Simulation summary

r2SCAN+rVV10 predicts that Cu6TaNbTe8 (#115) (evaluated at temperature T = 600 K) has a median phonon MFP for thermal transport of 47 nm, a v_median of heat-carrying phonons of 1.7 km s⁻¹ and a τ_median of heat-conducting phonons of 24 ps.

r2SCAN predicts that Cu2OCl2 (Fddd) (at 300 K) has a median phonon MFP for thermal transport of 19 nm, a v_median of heat-carrying phonons of 2.3 km s⁻¹ and a τ_median of heat-conducting phonons of 7.2 ps.

r2SCAN+rVV10 gives CsGdSiS4 (#19) (evaluated at temperature T = 600 K) a median phonon MFP for thermal transport of 6.4 nm, a v_median of heat-carrying phonons of 1.6 km s⁻¹ and a τ_median of heat-conducting phonons of 4.1 ps.

r2SCAN gives RbIn(SeO3)2 (#62) (evaluated at temperature T = 300 K) a median phonon MFP for thermal transport of 9.4 nm, a v_median of heat-carrying phonons of 1.8 km s⁻¹ and a τ_median of heat-conducting phonons of 4.6 ps.